Simulation summary

1. NbOI2-structured monolayer NbOF2, uniform polarization reversal at fixed lattice, at the transition state: r²SCAN+rVV10 (remark: not checked against measurements) min. Nb-O bond length (Nb CN 6) 1.83 angstrom, maximum Nb–O bond length for Nb with coordination number 6 2.01 angstrom, min. Nb-F bond length (Nb CN 6) 2.06 angstrom, maximum Nb–F bond length for Nb with coordination number 6 2.11 angstrom